First-principles data

Q: What does HSE06 give for the Na$_{\mathrm{i}}$–B$_{\mathrm{Si}}$ center in quartz (SiO$_{2}$) (P3$_{2}$21) (charge +1, spin 1/2, about C1 symmetry, nucleus: Na with 6 O at 2.20 to 2.62 Å, part of the defect, 2.26 Å from the atom with the most spin) (remark: not fully relaxed; the isotropic part lacks core polarization)?
A: The smallest-magnitude principal value of the ²³Na hyperfine tensor is -2.86 MHz, the intermediate-magnitude principal value of the ²³Na hyperfine tensor is -5.46 MHz and the A(²³Na) principal component of largest magnitude is -6.09 MHz.